orthorhombic Rb₂SbF₅ (rubidium pentafluoroantimonate) (Cmcm, #63) by LDA -> mean electron effective mass 1.04 electron masses
tetragonal CsRbIn₂O₄ (I-4, #82) by MGGAC -> mean electron effective mass 0.38 electron masses
tetragonal Li₂Be₂PSb (P4mm, #99) by AK13 (remark: doubtful) -> mean electron effective mass 0.41 electron masses
Na2SrI4 (C2/m) by MS1 -> mean electron effective mass 0.66 electron masses
tetragonal AgBSnO₄ (I-4, #82) by r²SCAN -> mean electron effective mass 0.35 electron masses
tetragonal EuLiSF (P4/nmm, #129) by HSE12s -> mean electron effective mass 0.54 electron masses
rhombohedral La₂InFeO₆ (R-3, #148) by r²SCAN (remark: not the ground state; doubtful) -> mean electron effective mass 4.10 electron masses
monoclinic AlB₃SbAs₃ (Pm, #6) by HSE06 (remark: doubtful) -> mean electron effective mass 0.29 electron masses